Computed values

Si(111):H (1 H per top Si), etch step (*Si)3SiBr + Br2(g) → (*Si)2SiBr2 + *SiBr (Br2 breaking the Si-Si back bond), 1.15 nm² cell | HSE06-D3(BJ)//r2SCAN+rVV10 (remark: its k-points omit Γ, so the gap may be too wide) | theoretical initial thin-slab band gap including surface states 1.85 eV | highest occupied orbital energy of the initial slab on the absolute vacuum scale -5.50 eV | vacuum-aligned LUMO level of the starting slab -3.65 eV
single-silanol-terminated (101) surface of α-cristobalite SiO2 with a hydroxyl density of 4.9 nm⁻², etch step (*O)3Ti(OH) + HCl(g) → (*O)3TiCl + H2O(g) (HCl replacing OH; Ti in place of the reacting Si atom), 1.63 nm² cell | HSE06-D3(BJ)//r2SCAN+rVV10 (remark: the saddle covers only a later part of the step) | theoretical electronic band gap of the thin slab in the transition structure, with surface states included 5.57 eV
hydrogen-passivated Si0.5Ge0.5(100)-2×1 surface with a single H bonded to every dimer atom, etch step (*GeH)(*Si)2SiF + HF(g) → (*GeH)(*Si)SiF2 + *SiH (HF breaking the Si-Si back bond), at the Si that starts bonded to F at 1.62, Si at 2.35, Si at 2.36 and Ge at 2.46 Å, whose 2.36 Å bond breaks, 1.22 nm² cell | HSE06-D3(BJ)//r2SCAN+rVV10 (remark: its k-points omit Γ, so the gap may be too wide; one random arrangement of the alloy) | theoretical initial thin-slab band gap including surface states 2.00 eV | highest occupied orbital energy of the initial slab on the absolute vacuum scale -5.46 eV | vacuum-aligned LUMO level of the starting slab -3.45 eV | theoretical electronic band gap of the thin slab in the transition structure, with surface states included 2.07 eV | theoretical electronic gap of the thin slab model with surface-bound products, counting surface states 2.15 eV
β-Si3N4(0001) slab capped with 6.0 NH2/nm² and 6.0 NH/nm², etch step (*N)2(*NH)HfF + HF(g) → (*N)2HfF2···*NH2 (HF adding across the Hf-N back bond (to *NH); Hf in place of the reacting Si atom; the site also has a dative bond to *NH), 1.50 nm² cell | HSE06-D3(BJ)//r2SCAN+rVV10 | theoretical initial thin-slab band gap including surface states 4.33 eV | highest occupied orbital energy of the initial slab on the absolute vacuum scale -5.16 eV | vacuum-aligned LUMO level of the starting slab -0.83 eV | theoretical electronic band gap of the thin slab in the transition structure, with surface states included 4.43 eV | theoretical electronic gap of the thin slab model with surface-bound products, counting surface states 4.52 eV